[PET-OMAD-S (machine-learned potential)] Ir-Rh compound IrRh₈ in I4/mmm: isotropic shear modulus μ (Hill approximation) = 186.7 GPa, E_VRH = 459.6 GPa, C11 = 552.0 GPa, C12 = 124.3 GPa, C13 = 179.9 GPa, C33 = 489.3 GPa
[DFT (PBEsol)] TaNbMoP3 in Cm, neutral Ta-on-Mo antisite, 36-atom cell: DOS near E_F (about ±0.4 eV) = 0.343 states/eV per atom
[HSE06 hybrid DFT] MgZr3C2 in P63/mmc, neutral C interstitial, 36-atom cell, from the pure elements (remark: doubtful: it includes the strain energy of another functional's geometry): defect formation energy = 0.37 eV
[HSE06 hybrid DFT] Eu-Hg compound EuHg₃ in P6₃/mmc, (0001) face, 7.6-Å-thick slab (remark: not the ground state): calculated energy band gap = 0.00 eV
[DFT (PBEsol)] Mg-Pt compound Mg₂Pt in I4/mcm, (101) face, 6.3-Å-thick slab: WF = 3.93 eV
[HSE06 hybrid DFT] strontium calcium tin telluride (Sr₂CaSnTe₄) in P2/m, neutral V_Sr (site 2 of 2), relative to the pure elements, supercell of 32 atoms (remark: doubtful: it includes the strain energy of another functional's geometry): defect formation energy = 5.87 eV
[HSE06 hybrid DFT] As₃Ga₅Sb₂ in Cm: calculated widest DOS gap near the Fermi level E_F = 0.632 eV, calculated gap between the highest occupied and lowest unoccupied levels = 0.632 eV; vs experiment: GaAs0.6Sb0.4 (alloy, F-43m): band gap 0.95 eV (298 K, E0 transition; flash-evaporated films and bulk samples, optical measurement)
[DFT-LDA] zirconium titanium nitride (ZrTi₃N₂) in Amm2, (010) face, 6.9-Å-thick slab: DOS near E_F (about ±0.2 eV) = 0.845 states/eV per atom
[PBEsol+DMFT] Sr2CuO3 in Immm: max. long-lived d moment (PM state) = 0.138 μB, max. instantaneous d moment = 0.760 μB
[HSE12s] WMo8 in I4/mmm: DOS near E_F (about ±0.4 eV) = 0.472 states/eV per atom
[r2SCAN meta-GGA] InNiSn in F-43m, neutral Sn-on-In antisite, 24-atom cell: average outward displacement of the defect's nearest neighbors = -0.032 Å, maximum host-atom displacement Δr_max = 0.032 Å
[PET-OMat-S (machine-learned potential)] calcium copper arsenide (CaCu₄As₂) in P4₂/mnm: heat of formation = -0.36 eV atom⁻¹
[r2SCAN meta-GGA] cesium iridium oxide (Cs₃IrO₄) in I4/mmm, Ru_Ir, 1 out of 4 (remark: doubtful: the run may have ended in a false, metastable or unconverged electronic or spin state): substitutional energy = 0.19 eV
[DFT (PBEsol)] scheelite-type BaMoO₄ in I4₁/a, (001) face, 9.5-Å-thick slab: electron affinity = 3.02 eV
[MACE-MPA-0 (machine-learned potential)] vanadium tungsten silicide (V₂WSi₆) in C222: average volume per atom = 12.9 Å3/atom
[r2SCAN+SOC] Mg-Hf-Pd compound Mg₂HfPd₉ in P4/mmm, Cd_Mg, 1 out of 4: substitutional energy = 0.72 eV